DFT results

We ran ωB97M-V//ωB97X-D3(BJ) on the gas-phase dissociation CuCp(PMe3)⁺ → Cu(PMe3)⁺ + Cp (remark: not checked against measurements) and found that its dissociation energy at 0 K is 1.92 eV.
When the gas-phase reaction CuF2 → CuF + F is calculated with r²SCAN-D4//PBE0-D3(BJ) (remark: the program warned about an electronic state), the bond dissociation enthalpy at 298 K is 387.0 kJ/mol.
When a dangling bond on an In atom bonded to two P and one O, close to the interface of In-terminated InP(001) with Al2O3 (0.4 Å into the InP from interface 2, the lower cation-terminated (001) face of InP against Al2O3, total charge 0, reaction: In• + H2O → In-OH + H) is calculated with HISS (remark: one path at one site in one model; the released atom ends up bonded, not free; not checked against measurements), the energy of the transition state relative to the neutral dangling bond alone and H2O in the gas is 1.07 eV.
We ran r²SCAN ΔSCF on a Zr atom (bonded to 7 O at 1.99 to 2.79 Å; bonded to the added O; 3.6 Å into the amorphous ZrO2 from the electrode's outer plane) at interstitial O (1.7 Å into the amorphous ZrO2 from the electrode's outer plane) in a stack of TiN(001)/a-ZrO2/TiN(001) (+5.2 O/nm²) (remark: atoms' shifts narrowly missed their lab check; one small model of the interface; includes a wider rearrangement of the stack; atoms move off their sites; the oxide's binding energies are probably too high) and found that its difference of the Zr 3d binding energy from that of gaseous ZrF4 (the solid's counted from the Fermi level, and the gas's from the vacuum level) is -9.64 eV.
When the aqueous equilibrium [CoF2(H2O)4]⁺ + F⁻ ⇌ [CoF3(H2O)3] + H2O is calculated with PBE0-D3(BJ)/SMD//B3LYP-D4 with no outer waters (remark: the same calculation in ωB97M-V/SMD missed its lab check; the method's mean absolute error on like measurements is 8.8 log units), the log10 of the binding constant at 25 °C is 15.6.
When the gas-phase dissociation Si(OH)(OMe)3 → Si(OH)(OMe)2 + OCH3 is calculated with PBE0-D3(BJ)//ωB97X-D3(BJ) (remark: not checked against measurements), the bond dissociation energy at 0 K is 5.01 eV.
We ran HSE06 on r²SCAN geometries on an In atom (bonded to 6 O; 3.38 Å from the defect) at interstitial H (charge +1; as a hydroxyl; nearest metals In at 2.4 Å, In at 2.7 Å, In at 2.8 Å, In at 2.9 Å and In at 3.3 Å) in amorphous indium zinc oxide with an atomic In:Zn ratio of 2:1 (remark: such values missed their lab check, which had only other elements; a learned potential made the glass) and found that its quadrupole coupling C_Q of ¹¹⁵In is 339 MHz.
We ran a mean-field microkinetic model on RPBE//rev-vdW-DF2 (worse than guessing on published processes) on thermal ALD of CuAl2 on Al-terminated θ-CuAl2(001) from Cu(hfac)(vtms), then Al(CH3)3 (doses: 10 Pa for 2 s then 100 Pa for 10 s, with 5 s purges, hfac: hexafluoroacetylacetonate, vtms: vinyltrimethylsilane, SiC5H12) (remark: this model missed its lab check; the model has no sink for the precursor's carbon, so any that stays limits growth; saturation is unsure, as dense layers rebuild the surface; no growth of CuAl2, with solid Al2O3 favoured; that may be false, as this functional puts deposition too far uphill) and found that its net Al growth per cycle (100 °C) is 0.00 atoms/nm², its net Cu growth per cycle (100 °C) is 0.00 atoms/nm², its net Al growth per cycle (200 °C) is 0.00 atoms/nm² and its net Cu growth per cycle (200 °C) is 0.00 atoms/nm².
We ran r²SCAN+rVV10 on a parallel bilayer of SnSe2 on GaSe midway between AbbA BcA and AbbA CaB stacking (registry given bottom first, anions in caps, strained to a shared lattice constant a) (remark: not checked against measurements) and found that its energy relative to AbbA BcA stacking is 16.73 meV per unit cell, its interlayer spacing between the facing atomic planes is 3.360 Å and its electrostatic potential step (vacuum above minus below) is -38.7 mV.
We ran LAK on r²SCAN geometries on a Zn atom (neighbours O at 1.92, 1.94, 2.03 and 2.14 Å; H at 1.83 Å; nearest metal Zn at 2.79 Å; 1.83 Å from the defect) at interstitial H (charge 0; as H on metal; nearest metals Zn at 1.7 Å, Zn at 1.8 Å, Zn at 1.9 Å, Zn at 2.8 Å and Zn at 3.5 Å) in amorphous gallium zinc oxide with an atomic Ga:Zn ratio of 1:2 (remark: a learned potential made the glass; the structure isn't a minimum in HSE06; this form is never the stable one in HSE06) and found that its net s spin on the atom (in its PAW sphere) is -0.002 electrons, its net p spin on the atom (in its PAW sphere) is 0.002 electrons and its net d spin on the atom (in its PAW sphere) is 0.034 electrons.
When a vacancy on the Si sublattice (V_Si) in hafnon (HfSiO4) (charge -3, spin 1/2, about Cs symmetry, nucleus: O with 2 Hf at 1.91 to 1.97 Å, 2.6 Å from the atom with the most spin) is calculated with r²SCAN on HSE06 geometries (remark: this charge is never the stable one; in a test radical the isotropic part was over 25% off the all-electron value), the isotropic ¹⁷O hyperfine coupling a is -7.88 MHz and the axial ¹⁷O hyperfine coupling b (A∥ = a + 2b) is -3.87 MHz.
When an O atom (of a hydroxyl; neighbours Zn at 1.96 Å (which has 4 O), Zn at 2.03 Å (5 O), Zn at 2.04 Å (4 O); H at 1.031 Å; 1.03 Å from the defect) at interstitial H (charge -1; as a hydroxyl; nearest metals Zn at 2.5 Å, Zn at 2.6 Å, Zn at 2.7 Å, In at 2.8 Å and Zn at 3.0 Å) in amorphous indium zinc oxide with an atomic In:Zn ratio of 1:1 is calculated with LAK ΔSCF on r²SCAN geometries (remark: a learned potential made the glass; it may ionize in a larger cell; metals trap two of the electrons, and in HSE06 such forms are almost never as stable as charge +1; includes a lasting rearrangement of the glass; without the cell's charged background, about 0.2 eV higher per unit of positive charge), the core-level O 1s binding-energy shift (relative to its element's mean in the defect-free film) is 0.96 eV.
When Al on Hf's site in HfZrO4 (Pc) (polar orthorhombic phase, Hf and Zr in alternate (001) planes, charge +1, spin 1, about C1 symmetry, nucleus: O with 2 Zr at 2.04 to 2.16 Å and 1 Hf at 2.05 Å, 2.72 Å from the atom with the most spin) is calculated with r²SCAN on HSE06 geometries (remark: a lower, rearranged state exists), the quadrupole coupling eQVzz/h of ¹⁷O is -1.71 MHz and the net spin on the atom (in its Voronoi cell) is 0.053 electrons.
We ran HSE06-D3(BJ)//r²SCAN+rVV10 on bis(ethylcyclopentadienyl)ruthenium adsorbed on a full inhibitor layer of trimethoxy(propyl)silane (bound by Si(nPr)(OMe)3 + H* → SiC5H13O2* + CH4O; 2.3 per nm²) on hydroxylated monoclinic ZrO2(-111), with 4.5 bridging OH per nm² (1.33 nm² cell) (remark: not checked against measurements; includes a rearrangement of the surface) and found that its molecular adsorption energy (negative if bound) is -0.78 eV.
When the reaction Rh(C2H4)2(Cp)* → Rh(cyclo[CCHCHCHCH])(C2H4)2* + H* on Rh(111) precovered with 3.8 NH per nm² (surface cell area 1.57 nm²) is calculated with RPBE//rev-vdW-DF2 (remark: the reactant is unbound in this method, so this means little), the activation barrier from the adsorbed reactant is 0.53 eV.
When an O atom (bonded to 1 In, 1 Ga and 1 Zn; 2.56 Å from the defect) at interstitial H (charge -1; as H on metal; nearest metals Zn at 1.7 Å, In at 2.1 Å, Zn at 2.3 Å, Ga at 2.6 Å and In at 3.2 Å) in a-InGaZnO (In:Ga:Zn = 1:1:2) is calculated with DFT (r2SCAN) (remark: not checked against measurements; a learned potential made the glass; usually not the lowest form at this charge; without the cell's charged background, about 0.2 eV higher per unit of positive charge; with the core hole its sign may differ), the initial-state O 1s binding-energy shift (relative to its element's mean in the defect-free film) is -0.29 eV and the initial-state O 1s binding-energy shift (relative to the same atom without the defect) is -0.34 eV.